Relaxed structures from a DFT study of Cl on O's site next to a vacancy of O in ZrO2 (P21/c); on the O site with 3 Zr at a mean 2.09 Å and the O site with 3 Zr at a mean 2.09 Å

They can include metastable forms, forms that only their symmetry keeps from distorting, and reference structures, such as a clean host or a free molecule. Many lattices were held, and may come from another functional. Learned potentials proposed many of the starting structures, and made any amorphous part.

A supercell with the defect (1 Cl, 94 O and 48 Zr atoms, charge +2, net moment 1 μB), relaxed in HSE06:
143
Lattice="-4.2917 -10.4497 -5.2508 4.2917 -10.4497 5.2508 -11.1685 5.2249 5.2802" pbc="T T T"
Zr -3.381 -10.224 -3.734
O -4.955 -9.128 -2.771
O -4.498 -11.819 -2.502
O -4.497 -6.587 -2.519
O -2.631 -14.797 -1.819
O -7.771 -9.581 -1.848
O -2.625 -9.55 -1.839
Zr -6.052 -10.678 -1.534
Zr -6.113 -5.528 -1.528
Zr -3.808 -13.29 -1.072
Zr -8.99 -8.08 -1.086
Zr -3.814 -8.06 -1.098
O -2.081 -17.439 -0.834
O -7.245 -12.163 -0.803
O -2.099 -12.168 -0.781
O -7.271 -6.99 -0.792
O -12.431 -6.922 -0.764
O -2.122 -6.882 -0.779
O -0.179 -19.586 -0.15
O -5.37 -14.422 -0.106
O -0.243 -14.406 -0.115
O -10.554 -9.172 -0.094
O -5.38 -9.197 -0.133
O -0.229 -9.19 -0.116
O -5.528 -4.03 -0.066
O -0.209 -4.015 -0.08
O -10.552 -3.946 -0.1
O -4.923 -11.726 0.126
O -10.086 -6.496 0.141
O -4.936 -6.52 0.12
O 0.081 -1.248 0.099
O -3.09 -3.525 0.67
O -3.041 -13.96 0.818
O -8.21 -8.746 0.806
O -3.046 -8.729 0.788
O -13.35 -3.481 0.836
O -8.26 -3.48 0.847
Zr -1.343 -18.083 1.084
Zr -6.489 -12.834 1.11
Zr -1.346 -12.829 1.09
Zr -11.652 -7.616 1.131
Zr -6.505 -7.625 1.118
Zr -1.338 -7.621 1.112
Zr -11.633 -2.386 1.137
Zr -1.31 -2.48 1.174
Zr -6.576 -2.391 1.179
Zr -4.258 -15.46 1.536
Zr 0.885 -15.501 1.474
Zr -4.257 -10.227 1.516
Zr 0.928 -10.229 1.507
Zr -4.255 -5.033 1.546
Zr 0.928 -5.025 1.535
Zr -4.245 0.213 1.541
Zr -9.398 -10.23 1.559
Zr -9.415 -5.022 1.553
O -2.533 -0.952 1.736
O -2.535 -16.582 1.819
O -2.546 -11.327 1.821
O -7.685 -6.112 1.837
O -2.536 -6.126 1.847
O -7.689 -11.356 1.864
O -12.855 -6.113 1.859
O -7.704 -0.869 1.857
O -5.812 -14.326 2.52
O -10.968 -9.102 2.538
O -5.821 -9.101 2.513
O -0.638 -9.099 2.522
O -10.968 -3.884 2.537
O -5.817 -3.881 2.533
O -0.667 -3.886 2.523
O -5.814 1.339 2.525
O -0.606 -14.368 2.556
O -5.355 -17.024 2.764
O -10.504 -11.787 2.766
O -5.349 -11.787 2.763
O -0.262 -11.806 2.757
O -10.522 -6.571 2.778
O -5.352 -6.562 2.751
O -0.2 -6.565 2.751
O -10.502 -1.36 2.782
O -5.371 -1.337 2.762
O -8.627 -14.764 3.428
O -3.493 -14.803 3.437
O -3.497 -9.544 3.419
O -3.46 -4.304 3.387
O 1.662 -9.686 3.483
O -8.649 -9.572 3.467
O -8.649 -4.368 3.476
O -8.643 0.908 3.455
Zr -6.92 -15.889 3.747
Zr -12.074 -10.664 3.742
Zr -6.906 -10.65 3.744
Zr -1.817 -10.637 3.717
Zr -1.772 -5.462 3.742
Cl 2.412 -12.766 3.754
Zr -6.925 -5.45 3.752
Zr -12.08 -5.438 3.752
Zr -11.981 -0.285 3.775
Zr -6.924 -0.204 3.752
Zr -4.685 -13.283 4.161
Zr 0.084 -13.303 4.218
Zr -9.767 -13.237 4.173
Zr -9.831 -8.058 4.184
Zr 0.476 -8.072 4.16
Zr -4.688 -8.039 4.165
Zr -9.815 -2.856 4.19
Zr -4.674 -2.827 4.154
Zr -9.823 2.399 4.18
O -8.09 -7.003 4.448
O -2.939 -12.201 4.463
O -8.105 -12.13 4.52
O -2.967 -6.938 4.473
O -8.102 -1.732 4.458
O -1.088 -9.208 5.147
O -6.236 -3.949 5.148
O -6.247 -9.159 5.154
O -0.66 -11.76 5.394
O -10.938 -11.712 5.386
O -5.78 -11.702 5.398
O -10.931 -6.494 5.412
O -5.77 -6.49 5.371
O -0.622 -6.521 5.376
O -10.925 -1.3 5.4
O -5.778 -1.254 5.384
O 1.241 -8.739 6.048
O -3.891 -3.511 6.031
O -3.909 -8.727 6.056
O -9.105 -3.425 6.119
O -9.096 1.756 6.089
O -9.1 -8.701 6.153
Zr -7.342 -2.365 6.344
Zr -7.358 -7.596 6.369
Zr -2.193 -7.622 6.366
Zr -5.112 -10.197 6.788
Zr -5.064 -5.011 6.76
O -8.41 -5.902 6.914
O -3.372 -6.111 7.09
O -8.513 -0.85 7.078
O -8.548 -11.286 7.169
O -6.667 -9.117 7.789
O -6.636 -3.845 7.764
O -6.167 -6.541 8
Zr -7.644 -5.25 8.888
